First-principles data

The point defect O<sub>N</sub> in β-silicon nitride (P6<sub>3</sub>/m) (on the 2c site with 3 Si neighbours at a mean 1.73 Å) was studied in r2SCAN with HSE06 band edges (remark: this method missed its lab check on levels), where its zero phonon line (hole capture at charge -1) equals 3.87 eV, its relaxation energy (hole capture at charge -1) equals 1.07 eV, its mean phonon energy (hole capture at charge -1) equals 75 meV, its lower bound on the Huang Rhys factor (hole capture at charge -1) equals 14.2, its classical barrier to nonradiative capture (hole capture at charge -1) equals 1.85 eV and its emission width at 300 K (hole capture at charge -1) equals 0.70 eV.
the gas-phase reaction GaCpMe2 → GaMe2 + Cp was studied in ωB97M-V//PBE0-D3(BJ) (remark: not checked against measurements), where its bond dissociation enthalpy at 298 K equals 287.8 kJ/mol, its Gibbs energy of reaction at 298 K and 1 bar equals 230 kJ/mol, its Gibbs energy of reaction at 500 K and 1 bar equals 191 kJ/mol and its Gibbs energy of reaction at 700 K and 1 bar equals 153 kJ/mol.